First-principles data

Compound; Functional; Remark; Result
reaction TiNF* + H* → TiN* + HF* on N/Ti-terminated TiN(100); rev-vdW-DF2; "freeing the products takes more than this barrier; a reactant or product has no intact minimum"; "Ti-F distance in the transition state (breaking bond) 3.66 Å; F-H distance in the transition state (forming bond) 0.99 Å; magnitude of the transition state's imaginary frequency (rigid slab) 64 cm-1; net Bader charge on the adsorbate in the transition state -0.22 e; zero-point correction to the forward barrier 0.09 eV"
reaction TiF* + H* → Ti* + HF* on Al-terminated γ-TiAl(110); rev-vdW-DF2; "the saddle is only one stage's, and another may be higher; DFT didn't follow the whole path"; "Ti-F distance in the transition state (breaking bond) 4.33 Å; F-H distance in the transition state (forming bond) 0.97 Å; magnitude of the transition state's imaginary frequency (rigid slab) 35 cm-1; net Bader charge on the adsorbate in the transition state 0.35 e; zero-point correction to the forward barrier 0.04 eV"
TiF4* + Al* → TiF3* + AlF* on Al-terminated Al3Ti(110); rev-vdW-DF2; "the saddle is only one stage's, and another may be higher; DFT didn't follow the whole path"; "Ti-F distance in the transition state (breaking bond) 2.90 Å; F-Al distance in the transition state (forming bond) 1.71 Å; magnitude of the transition state's imaginary frequency (rigid slab) 98 cm-1; net Bader charge on the adsorbate in the transition state -1.84 e; zero-point correction to the forward barrier -0.01 eV"